Simulation summary

Calculations on Cu₂Pd₂In₃Sn (space group Pmm2, #25) with MACE-MPA-0 (machine-learned potential) yield a lowest q = 0 optical phonon frequency ν_opt (minus sign if imaginary) of 35.44 cm-1.